Computed values

r2SCAN+rVV10 gives BiMo2O7(O3) (space group P2_1/m) (remark: has imaginary modes) a most imaginary phonon frequency of -46 cm-1 and a highest phonon frequency of 1083 cm-1.
DFT-r2SCAN gives SrHo2CuO5 (space group Pnma) (remark: has imaginary modes) a most imaginary phonon frequency of -68 cm-1, a highest phonon frequency of 650 cm-1 and a highest longitudinal phonon frequency at gamma of 650 cm-1.